Computed values

DFT (PBEsol) predicts that rhombohedral InAlN2 (R-3m) (+1% equibiaxial strain in (0001)) has an atomic volume of 10.6 Å3/atom. PBE+D3(BJ) gives trigonal Mo4SSe5Te2 (P3m1) (-0.8% equibiaxial strain in (0001)) a lattice constant a of 3.284 Å, a lattice constant c of 25.79 Å, a crystal density of 7.346 g/cm³, a nearest-neighbor distance averaged over all atoms of 2.534 Å, a shortest center-to-vertex distance in the Mo coordination polyhedron of 2.411 Å and a first-shell Mo bond distance (max.) of 2.701 Å. DFT (PBE) gives tetragonal Ge3C (P-4m2) an atomic volume of 17.6 Å3/atom. DFT (PBEsol) predicts that orthorhombic silver aluminate (+1.2% equibiaxial strain in (010)) has a wavenumber of the lowest-lying optical phonon at the Brillouin zone centre (negative if imaginary) of 46.03 cm^-1. PET-OMAD-S (machine-learned potential) predicts that C15 Be2Ta has a wavenumber of the lowest-lying optical phonon at the Brillouin zone centre (negative if imaginary) of 159.2 cm^-1. HSE06+D4 gives In2GaN3 (Cm) (+2.4% uniaxial strain along [001]) a calculated direct gap Eg,dir of 0.961 eV. revTPSS gives rhombohedral BiAlO3 (R3m) (-1.2% equibiaxial strain in (0001)) an energy relative to the unstrained structure of 4.225 meV/atom and a mean in-plane stress (negative in compression) of -4.931 GPa. GW (G₀W₀@LDA) predicts that trigonal SnPtS4 (P3m1) has a calculated direct gap Eg,dir of 2.091 eV. SevenNet-0 (machine-learned potential) predicts that NbP (I41md) (+3% biaxial strain in the (110) plane) has an atomic volume of 16.8 Å3/atom. PET-OMat-S (machine-learned potential) gives ZrTaSi4 (F222) a compression modulus of 149 GPa. PBE+D3(BJ) gives monoclinic HfTaSe4 (C2/m) (at the lattice parameters of HfVSe4) a nearest-neighbor distance averaged over all atoms of 2.605 Å and a Ta-site bond length averaged over the 6 nearest neighbours of 2.601 Å. MACE-MPA-0 (machine-learned potential) predicts that inverse perovskite Sc3AlN (at the lattice parameters of Sc3InN) has a vL (polycrystal) of 7.500 km/s, a shear sound speed (polycrystalline) of 4.717 km/s and a θD^el of 590.7 K. DFT (PBEsol) gives SnSiGe2 (Cm) (-2% biaxial strain in the (100) plane) a first-shell Sn bond distance (max.) of 2.643 Å and an out-of-plane strain normal to (100) of 1.468 %. Stillinger-Weber (force field) predicts that trigonal Cd2SSe (P3m1) (-3% equibiaxial strain in (0001)) has a wavenumber of the lowest-lying optical phonon at the Brillouin zone centre (negative if imaginary) of 85.31 cm^-1. SevenNet-l3i5 (machine-learned potential) predicts that tetragonal Co2ZrSi2 (I4/mmm) (-2% equibiaxial strain in (110)) has an atomic volume of 13.3 Å3/atom. DFT (PBEsol) gives Na2SiO3 (Cmc21) (+2% biaxial strain in the (010) plane) a wavenumber of the lowest-lying optical phonon at the Brillouin zone centre (negative if imaginary) of 136.4 cm^-1, a mean clamped-ion dielectric constant of 2.449 and a polarization-averaged long-wavelength refractive index of 1.565. As measured, unstrained Na2SiO3 (orthorhombic, Cmc21) has a refractive index of 1.52 (single listed value). DFT (PBEsol) predicts that CsNiCl3-type cesium cadmium bromide ([11-20], [1-100] shear strain component = +1.8%) has a nearest-neighbor distance averaged over all atoms of 2.970 Å, a shortest center-to-vertex distance in the Br coordination polyhedron of 2.764 Å and a first-shell Br bond distance (max.) of 2.774 Å. PBE0 predicts that LaScSi2O7 (C2) has a calculated direct gap Eg,dir of 7.353 eV. DFT (r2SCAN) predicts that a 2D sheet of iron(II) sulfide (uniaxially strained in-plane by +0.75%, normal to a shortest lattice vector) has a workfunction of 4.91 eV. CHGNet 0.3.0 (machine-learned potential) predicts that rhombohedral Fe3SbO7 (R3m) has a shear modulus (VRH average) of 23.23 GPa, a VRH Young's modulus of 64.00 GPa, an elastic modulus C11 of 126.3 GPa, an elastic modulus C12 of 76.57 GPa, an elastic modulus C13 of 77.89 GPa and an elastic modulus C33 of 86.73 GPa. DFT (PBE) gives orthorhombic GaAl6PAs6 (Imm2) a directionally averaged hole effective mass (harmonic mean) of 0.251 m₀. SevenNet-0 (machine-learned potential) predicts that tetragonal Fe2PtPd (I4/mmm) has a compression modulus of 127 GPa. PET-OMat-S (machine-learned potential) predicts that CsCdF2I (Pmmm) (-0.5% biaxial strain in the (001) plane) has an atomic volume of 27.7 Å3/atom. DFT (LDA) gives trigonal Co2AlPb2 (P-3m1) (-1% equibiaxial strain in (0001)) an atomic volume of 18.0 Å3/atom. DFT (PBE) gives trigonal MoWN2 (P-3m1) a calculated E_gap of 0.00 eV. DFT (PBE) predicts that HfTiO4 (P-421m) (-0.5% uniaxial strain along [100]) has an atomic volume of 11.7 Å3/atom. DFT (r2SCAN) predicts that tetragonal MgZn4O5 (I-4m2) has an atomic volume of 11.8 Å3/atom. DFT (r2SCAN) gives Heusler MgNi2In (Fm-3m) (+0.75% equibiaxial strain in (001)) a N(EF) of 0.595 states/eV per atom and a mean Fermi speed of 5.916 10⁵ m/s. DFT (PBEsol) predicts that B2 WMo (Pm-3m) (-3% uniaxial strain along [111]) has a lattice constant a of 3.132 Å, a crystal density of 15.13 g/cm³, a nearest-neighbor distance averaged over all atoms of 2.641 Å, a shortest center-to-vertex distance in the Mo coordination polyhedron of 2.641 Å, a first-shell Mo bond distance (max.) of 2.736 Å and an avg. transverse strain εT of 0.936 %. PET-MAD-S 1.6 (machine-learned potential) gives rhombohedral SrSc2SnO6 (R32) (P = 4 GPa) an atomic volume of 12.5 Å3/atom. DFT (PBE) gives a 2D sheet of tungsten disulfide (+1% in-plane biaxial strain) a directionally averaged hole effective mass (harmonic mean) of 2.131 m₀, an energy relative to the unstrained structure of 3.166 meV/atom and a mean normal membrane stress (tension positive) of 1.675 N/m. PBE0@PBE predicts that trigonal HfSnS2Se2 (P3m1) has a calculated direct gap Eg,dir of 2.833 eV.